Calculated properties

## Al$_{8}$Ir$_{3}$Pt$_{2}$Rh$_{3}$ in C2/m
DFT (PBEsol) results
enthalpy of formation: -0.99 eV per atom

## Al$_{3}$Ti$_{5}$ in Cmmm
PET-OMAD-S (machine-learned potential) results
enthalpy of formation: -0.31 eV per atom

## CuF$_{6}$Sn in I4/m
SevenNet-l3i5 (machine-learned potential) results
enthalpy of formation: -2.13 eV per atom

## Co$_{2}$Ge$_{2}$Y in I4/mmm
PET-OMat-S (machine-learned potential) results
enthalpy of formation: -0.61 eV per atom

## Fe3Ir2PdNi6 in Pmm2
hybrid DFT (HSE06) results
remark: doubtful
enthalpy of formation: -0.24 eV per atom

## MgS$_{3}$Te$_{3}$Zn$_{5}$ in P3m1
DFT (PBEsol) results
enthalpy of formation: -0.65 eV per atom

## CeKO$_{6}$Ru$_{2}$ in P4/mmm
DFT (PBEsol) results
enthalpy of formation: -1.80 eV per atom

## NTe in Cmcm
SevenNet-l3i5 (machine-learned potential) results
remark: doubtful: it includes the strain energy of another functional's geometry
enthalpy of formation: 0.91 eV per atom

## FeMn$_{2}$Si in P4/mmm
DFT (PBEsol) results
enthalpy of formation: -0.30 eV per atom

## CoNi in P4/nmm
PET-OMat-S (machine-learned potential) results
enthalpy of formation: 0.00 eV per atom

## AlPtW$_{2}$ in Pmmm
MACE-MPA-0 (machine-learned potential) results
enthalpy of formation: -0.15 eV per atom

## ZnSn2Se3 in I4/mmm
PET-OMat-S (machine-learned potential) results
enthalpy of formation: -0.39 eV per atom

## ScMn2Al5 in I4/mmm
DFT (r2SCAN) results
remark: doubtful: it includes the strain energy of another functional's geometry
enthalpy of formation: -0.39 eV per atom

## RbAuF6 in R-3
hybrid DFT (HSE06) results
enthalpy of formation: -1.51 eV per atom

## CaO$_{5}$Pb$_{2}$ in C2/c
hybrid DFT (HSE06) results
enthalpy of formation: -1.32 eV per atom

## TiRh6Al5 in Cmmm
optPBE-vdW results
enthalpy of formation: -1.04 eV per atom